DFT results

Compound; Symmetry; System; Functional; Result
Cu2In2Te3S; C2; +1.6% uniaxial strain along [001]; DFT (r2SCAN); calculated smallest direct gap 0.388 eV
orthorhombic HRhS₂; Pmn2₁; -; HSE06+D3(BJ); "calculated smallest direct gap 1.664 eV; median energy of the optical transitions 3.963 eV"